Simulation summary

strained cells' levels (r2SCAN, without spin-orbit coupling) gives CuMg2GaTe4 [I-42m] a holes' deformation potential of 0.9 eV.

strained cells' levels (r2SCAN, without spin-orbit coupling) gives Ga₄GeSb₂S [I4̄2m] a holes' deformation potential of 1.9 eV.

strained cells' levels (r2SCAN, without spin-orbit coupling) gives chalcopyrite BeSiAs₂ a holes' deformation potential of 2.3 eV.

strained cells' levels (r2SCAN, without spin-orbit coupling) predicts that WSeS [P-3m1] has a holes' deformation potential of 4.0 eV.